{"compound": "crystalline V on top of amorphous ZrO2, with 4.5 interfacial O atoms per nm²", "method": "DFT-r2SCAN", "remark": "a learned potential made the glass; this method failed its lab check", "eWF [eV]": 3.748}
{"compound": "amorphous Ta0.8Si0.2O1.46N0.63 on GaN", "method": "r2SCAN with hybrid band edges", "remark": "a learned potential made the glass; this method failed a lab check: barrier for electrons", "conduction band offset Ec(Ta0.8Si0.2O1.46N0.63) − Ec(GaN) [eV]": 0.994}
{"compound": "cubic GaP (110)/rhombohedral BaTiO3 (11-20) stack", "method": "r2SCAN+rVV10 with HSE06 band edges", "valence band offset Ev(GaP) − Ev(BaTiO3) [eV]": 3.34, "conduction band offset Ec(GaP) − Ec(BaTiO3) [eV]": 1.88}
{"compound": "crystalline Mo3TaN4 on top of amorphous HfSiO4", "method": "DFT-r2SCAN", "remark": "a learned potential made the glass", "vacuum work function of the separated metal slab [eV]": 3.519, "unrelaxed W_sep [J m⁻²]": 1.310}